Calculated properties

Crystal; Symmetry; Theory; Mean atomic volume [Å³/atom]
Ba3CdO4; Amm2; WC; 19.9